Simulation summary

Q: What does Stillinger-Weber (force field) give for ordered Cd₀.₈Hg₀.₂S (space group Imm2, #44) ((001) plane strained biaxially by +1%)?
A: The lowest optical phonon at the zone centre (negative if imaginary) is 66.14 cm⁻¹.